Rh$_3$Ru$_7$ (P3m1, no. 156), +2% (10$\bar{1}$0) biaxial strain by GGA-PBEsol => c lattice constant 21.75 Å, mass per unit volume 12.28 g/cm3, average nearest-neighbor distance 2.639 Å, min. Rh–1NN distance 2.674 Å, largest Rh–ligand distance in the first coordination shell 2.767 Å, out-of-plane strain ε$_⊥$ for the (10$\bar{1}$0) orientation -1.283 %
Na4NBr (P-6m2) by GGA-PBE (remark: doubtful) => c lattice constant 7.887 Å
AlMo$_4$C$_3$ (P6$_3$/mmc, no. 194), -1.5% [11$\bar{2}$0] uniaxial strain by r²SCAN => c lattice constant 23.41 Å, mass per unit volume 7.710 g/cm3, average nearest-neighbor distance 2.203 Å, min. C–1NN distance 2.053 Å, largest C–ligand distance in the first coordination shell 2.231 Å, avg. transverse strain ε$_T$ 0.407 %
ordered In$_{0.5}$Ga$_{0.5}$S$_{0.25}$Se$_{0.75}$ (P3m1, no. 156), -1% (0001) biaxial strain by PBE+D3(BJ) (remark: doubtful) => c lattice constant 16.36 Å
HfZr2TiO8 (I-42m), -3% uniaxial strain along [100] by r²SCAN => c lattice constant 10.49 Å, mass per unit volume 6.850 g/cm3, average nearest-neighbor distance 1.968 Å, min. Zr–1NN distance 2.035 Å, largest Zr–ligand distance in the first coordination shell 2.052 Å, avg. transverse strain ε$_T$ 0.933 %
ZrTi6N7 (R-3m), +1.5% uniaxial strain along [1-100] by GGA-PBE => c lattice constant 51.94 Å, mass per unit volume 5.641 g/cm3, average nearest-neighbor distance 2.140 Å, min. Zr–1NN distance 2.253 Å, largest Zr–ligand distance in the first coordination shell 2.263 Å, avg. transverse strain ε$_T$ -0.363 %
ordered Cd$_{0.5}$Hg$_{0.5}$S$_{0.75}$Se$_{0.25}$ (P3m1, no. 156), -2% (10$\bar{1}$0) biaxial strain by GGA-PBE => c lattice constant 13.63 Å, mass per unit volume 6.187 g/cm3, average nearest-neighbor distance 2.576 Å, min. Hg–1NN distance 2.584 Å, largest Hg–ligand distance in the first coordination shell 2.692 Å, out-of-plane strain ε$_⊥$ for the (10$\bar{1}$0) orientation 2.184 %
LaCeSb$_2$Te$_2$ (P4mm, no. 99), -1.5% [100] uniaxial strain by GGA-PBEsol => c lattice constant 9.279 Å, mass per unit volume 7.452 g/cm3, average nearest-neighbor distance 3.141 Å, min. Ce–1NN distance 3.166 Å, largest Ce–ligand distance in the first coordination shell 3.310 Å, avg. transverse strain ε$_T$ 0.498 %